| formula | system | method | remark | result |
|---|---|---|---|---|
| gas-phase formation of CuBr and HCl from CuCl and HBr by protonolysis | - | r²SCAN-D4//ωB97X-D3(BJ) | the same calculation in ωB97M-V missed its lab check on transition metals' reaction enthalpies | enthalpy of reaction at 298 K -22.6 kJ mol⁻¹ |
| gas-phase formation of BCl2OC(CH3)(O) and HCl from BCl3 and CH3C(O)OH by protonolysis | - | ωB97M-V//ωB97X-D3(BJ) | - | enthalpy of reaction at 298 K -18.9 kJ mol⁻¹; Gibbs free energy change for the reaction at 100 °C and 1 bar -15.5 kJ mol⁻¹; Gibbs free energy change for the reaction at 200 °C and 1 bar -14.3 kJ mol⁻¹; Gibbs free energy change for the reaction at 300 °C and 1 bar -13.2 kJ mol⁻¹; Gibbs free energy change for the reaction at 400 °C and 1 bar -12.1 kJ mol⁻¹ |
| exchange reaction MoH2(O)Cl2(g) + BH3(g) → MoH3(O)Cl(g) + BH2Cl(g) | - | ωB97M-V//ωB97X-D3(BJ) | not checked against measurements | enthalpy of reaction at 298 K -16.4 kJ mol⁻¹; Gibbs free energy change for the reaction at 100 °C and 1 bar -22.3 kJ mol⁻¹; Gibbs free energy change for the reaction at 200 °C and 1 bar -23.8 kJ mol⁻¹; Gibbs free energy change for the reaction at 300 °C and 1 bar -25.3 kJ mol⁻¹; Gibbs free energy change for the reaction at 400 °C and 1 bar -26.8 kJ mol⁻¹ |
| the gas-phase ligand exchange Al(CH3)2Cl + SiCl(CH3)3 → Al(CH3)Cl2 + Si(CH3)4 | - | CCSD(T)//ωB97X-D3(BJ) | not checked against measurements | enthalpy of reaction at 298 K -46.3 kJ mol⁻¹ |
| the gas-phase protolysis Ga(CH3)3 + CH3CH2OH → Ga(CH3CH2O)(CH3)2 + CH4 | - | r²SCAN-D4//ωB97X-D3(BJ) | - | enthalpy of reaction at 298 K -96.4 kJ mol⁻¹ |
| abstraction reaction RhH(PF3)4 + CH3 → Rh(PF3)4 + CH4 in the gas phase | - | ωB97M-V//ωB97X-D3(BJ) | this method missed its lab check on transition metals' reaction enthalpies | enthalpy of reaction at 298 K -120.2 kJ mol⁻¹; Gibbs free energy change for the reaction at 100 °C and 1 bar -123.7 kJ mol⁻¹; Gibbs free energy change for the reaction at 200 °C and 1 bar -124.2 kJ mol⁻¹; Gibbs free energy change for the reaction at 300 °C and 1 bar -124.4 kJ mol⁻¹; Gibbs free energy change for the reaction at 400 °C and 1 bar -124.4 kJ mol⁻¹ |
| exchange reaction RuHF4(g) + AlH3(g) → RuH2F3(g) + AlH2F(g) | - | PBE0-D3(BJ)//ωB97X-D3(BJ) | not checked against measurements; a species has a lower, rearranged form; a species is a high-lying doublet, not what would really form | enthalpy of reaction at 298 K -82.6 kJ mol⁻¹ |
| gas-phase oxidative addition Mo(EtCp)2 + CH3OH → MoH(CH3O)(EtCp)2 | - | r²SCAN-D4//ωB97X-D3(BJ) | the same calculation in ωB97M-V missed its lab check on transition metals' reaction enthalpies | enthalpy of reaction at 298 K -126.5 kJ mol⁻¹ |
| the gas-phase ligand exchange Sc(CH3)2Cl + Al(CH3)3 → Sc(CH3)3 + Al(CH3)2Cl | - | ωB97M-V//ωB97X-D3(BJ) | not checked against measurements | enthalpy of reaction at 298 K 64.5 kJ mol⁻¹; Gibbs free energy change for the reaction at 100 °C and 1 bar 59.3 kJ mol⁻¹; Gibbs free energy change for the reaction at 200 °C and 1 bar 57.8 kJ mol⁻¹; Gibbs free energy change for the reaction at 300 °C and 1 bar 56.2 kJ mol⁻¹; Gibbs free energy change for the reaction at 400 °C and 1 bar 54.5 kJ mol⁻¹ |
| the gas-phase oxidative addition TaHCp2 + Cl2 → TaHCp2Cl2 | - | PW6B95-D3(BJ)//ωB97X-D3(BJ) | the same calculation in ωB97M-V missed its lab check on transition metals' reaction enthalpies; strong spin-orbit coupling is left out | enthalpy of reaction at 298 K -462.0 kJ mol⁻¹ |
| the gas-phase protolysis HfH(CH3O)3 + H2 → HfH2(CH3O)2 + CH3OH | - | CCSD(T)//ωB97X-D3(BJ) | the same calculation in ωB97M-V missed its lab check on transition metals' reaction enthalpies | enthalpy of reaction at 298 K 181.7 kJ mol⁻¹ |
| gas-phase formation of W(OH)3Cl3 and HCl from W(OH)2Cl4 and H2O by protonolysis | - | r²SCAN-D4//ωB97X-D3(BJ) | the same calculation in ωB97M-V missed its lab check on transition metals' reaction enthalpies | enthalpy of reaction at 298 K -8.2 kJ mol⁻¹ |
| exchange reaction RuOF4(g) + BCl3(g) → RuOClF3(g) + BCl2F(g) | - | PBE0-D3(BJ)//ωB97X-D3(BJ) | not checked against measurements | enthalpy of reaction at 298 K -99.1 kJ mol⁻¹ |
| gas-phase protolysis Cu(dmap)2 + HN(CH3)2 → Cu(N(CH3)2)(dmap) + Hdmap | Hdmap: 1-dimethylamino-2-propanol, dmap: 1-dimethylamino-2-propoxide | r²SCAN-D4//ωB97X-D3(BJ) | the same calculation in ωB97M-V missed its lab check on transition metals' reaction enthalpies | enthalpy of reaction at 298 K 84.0 kJ mol⁻¹ |
| the gas-phase protolysis InH(CH3)2 + H2 → InH2(CH3) + CH4 | - | ωB97M-V//ωB97X-D3(BJ) | - | enthalpy of reaction at 298 K -38.3 kJ mol⁻¹; Gibbs free energy change for the reaction at 100 °C and 1 bar -43.7 kJ mol⁻¹; Gibbs free energy change for the reaction at 200 °C and 1 bar -45.0 kJ mol⁻¹; Gibbs free energy change for the reaction at 300 °C and 1 bar -46.1 kJ mol⁻¹; Gibbs free energy change for the reaction at 400 °C and 1 bar -47.0 kJ mol⁻¹ |
| gas-phase abstraction Ta((CH3)3CN)(N(CH3)2)3 + CH3 → Ta((CH3)3CN)(CH3NCH2)(N(CH3)2)2 + CH4 | - | r²SCAN-D4//ωB97X-D3(BJ) | the same calculation in ωB97M-V missed its lab check on transition metals' reaction enthalpies | enthalpy of reaction at 298 K -63.8 kJ mol⁻¹ |
| gas-phase formation of AlH(CH3)(OOH) and CH4 from AlH(CH3)2 and H2O2 by protonolysis | - | CCSD(T)//ωB97X-D3(BJ) | - | enthalpy of reaction at 298 K -162.1 kJ mol⁻¹ |
| the gas-phase abstraction BBr3 + GeH3 → BBr2 + GeH3Br | - | CCSD(T)//ωB97X-D3(BJ) | - | enthalpy of reaction at 298 K 63.8 kJ mol⁻¹ |
| gas-phase protolysis MoH2Cp2 + (CH3)2NNH2 → MoH(CH3N(CH3)NH)Cp2 + H2 | - | PBE0-D3(BJ)//ωB97X-D3(BJ) | the same calculation in ωB97M-V missed its lab check on transition metals' reaction enthalpies | enthalpy of reaction at 298 K 64.3 kJ mol⁻¹ |
| the gas-phase oxidative addition NbHCp2 + H2O → NbH2Cp2(OH) | - | PW6B95-D3(BJ)//ωB97X-D3(BJ) | the same calculation in ωB97M-V missed its lab check on transition metals' reaction enthalpies | enthalpy of reaction at 298 K -83.1 kJ mol⁻¹ |
| gas-phase ligand exchange Cu(dmap)2 + SiH3N(CH3)2 → Cu(N(CH3)2)(dmap) + SiH3OCH(CH2N(CH3)2)(CH3) | dmap: 1-dimethylamino-2-propoxide | PW6B95-D3(BJ)//ωB97X-D3(BJ) | not checked against measurements | enthalpy of reaction at 298 K 49.8 kJ mol⁻¹ |
| the gas-phase protolysis Ti(CH3)2Cp2 + CH3OH → Ti(CH3O)(CH3)Cp2 + CH4 | - | PW6B95-D3(BJ)//ωB97X-D3(BJ) | the same calculation in ωB97M-V missed its lab check on transition metals' reaction enthalpies | enthalpy of reaction at 298 K -154.2 kJ mol⁻¹ |
| gas-phase abstraction TaH3Cp2 + Cl → TaH2Cp2 + HCl | - | r²SCAN-D4//ωB97X-D3(BJ) | the same calculation in ωB97M-V missed its lab check on transition metals' reaction enthalpies; strong spin-orbit coupling is left out | enthalpy of reaction at 298 K -168.0 kJ mol⁻¹ |
| gas-phase formation of In(NH2)3 and CH4 from In(CH3)(NH2)2 and NH3 by protonolysis | - | ωB97M-V//ωB97X-D3(BJ) | - | enthalpy of reaction at 298 K -21.0 kJ mol⁻¹; Gibbs free energy change for the reaction at 100 °C and 1 bar -11.5 kJ mol⁻¹; Gibbs free energy change for the reaction at 200 °C and 1 bar -9.4 kJ mol⁻¹; Gibbs free energy change for the reaction at 300 °C and 1 bar -7.5 kJ mol⁻¹; Gibbs free energy change for the reaction at 400 °C and 1 bar -5.6 kJ mol⁻¹ |
| the gas-phase abstraction RhH(PF3)4 + H → Rh(PF3)4 + H2 | - | PW6B95-D3(BJ)//ωB97X-D3(BJ) | the same calculation in ωB97M-V missed its lab check on transition metals' reaction enthalpies | enthalpy of reaction at 298 K -121.9 kJ mol⁻¹ |
| the gas-phase ligand exchange MoH(O)2F + SiH4 → MoH2(O)2 + SiH3F | - | PBE0-D3(BJ)//ωB97X-D3(BJ) | not checked against measurements | enthalpy of reaction at 298 K 32.4 kJ mol⁻¹ |
| gas-phase formation of V(CH3O)Cl3 and HCl from VCl4 and CH3OH by protonolysis | - | PBE0-D3(BJ)//ωB97X-D3(BJ) | the same calculation in ωB97M-V missed its lab check on transition metals' reaction enthalpies | enthalpy of reaction at 298 K -18.5 kJ mol⁻¹ |
| gas-phase oxidative-addition pathway from Ru(CH2CHCH2)2 + NH3 to RuH(CH2CHCH2)2(NH2) | - | r²SCAN-D4//ωB97X-D3(BJ) | the same calculation in ωB97M-V missed its lab check on transition metals' reaction enthalpies | enthalpy of reaction at 298 K -67.8 kJ mol⁻¹ |
| the gas-phase protolysis Si(CH3)4 + N2H4 → Si(CH3)3(NHNH2) + CH4 | - | CCSD(T)//ωB97X-D3(BJ) | - | enthalpy of reaction at 298 K -61.1 kJ mol⁻¹ |
| the gas-phase oxidative addition IrH(PF3)3 + H2O → IrH2(OH)(PF3)3 | - | r²SCAN-D4//ωB97X-D3(BJ) | the same calculation in ωB97M-V missed its lab check on transition metals' reaction enthalpies | enthalpy of reaction at 298 K -32.1 kJ mol⁻¹ |
| gas-phase oxidative-addition pathway from Rh(CH2CHCH2)(CO)2 + CH3CH2I to Rh(CH2CHCH2)(C2H5)I(CO)2 | - | r²SCAN-D4//ωB97X-D3(BJ) | the same calculation in ωB97M-V missed its lab check on transition metals' reaction enthalpies; the path may end in a higher isomer of the product | enthalpy of reaction at 298 K -43.7 kJ mol⁻¹ |
| gas-phase oxidative addition MoHCp(CO)2 + CH3CH2I → MoH(C2H5)CpI(CO)2 | - | PBE0-D3(BJ)//ωB97X-D3(BJ) | the same calculation in ωB97M-V missed its lab check on transition metals' reaction enthalpies | enthalpy of reaction at 298 K -134.7 kJ mol⁻¹ |